DFT results

formula, case, method, remark, energy change on moving the solute from a substitutional site in bulk NiSi to the segregation site [eV]
Ti substituting for Ni at the (110) twin boundary in MnP-type NiSi, "substituting on the most open Ni site, one solute atom per 0.68 nm²", r2SCAN, not checked against measurements, -0.51